Task: estimate the HSE06 result for Al substituting for Ge in Zr5GeSb3 in P63/mcm (1 in 4).
Answer: substitution energy E$_{sub}$ 0.68 eV

Task: estimate the optB88-vdW result for platinum at the gold position (site 1 of 3) in intermetallic Ba$_{3}$Au$_{4}$ in R$\bar{3}$ (1/16 substitution) (remark: doubtful: it includes the strain energy of another functional's geometry).
Answer: substitution energy E$_{sub}$ -0.12 eV

Task: estimate the PBEsol result for Zr substituting for Sc in ScTaCr4 in F-43m (1 in 4).
Answer: substitution energy E$_{sub}$ -0.36 eV

Task: estimate the HSE06 result for phosphorus at the carbon position (next to 3 Mo and 3 Ti) in Ti$_{5}$Mo$_{3}$C$_{2}$N$_{2}$ in C2 (1/6 substitution).
Answer: substitution energy E$_{sub}$ 1.84 eV